{"compound": "CuS (copper sulfide)", "space_group": "No. 164", "method": "r2SCAN", "theoretical density [g/cm^3]": 4.54, "decomposition energy ΔEd (compound minus competing phases) [meV atom⁻¹]": 116, "crystal binding energy relative to isolated atoms [eV/atom]": 3.60, "total DOS at the Fermi energy [per eV per atom]": 0.65, "observed": "CuS (P63/mmc): cohesive energy = 668 kJ/mol (heats of formation); CuS (covellite, P63/mmc): density = 4.68 g/cm³ (specific gravity)"}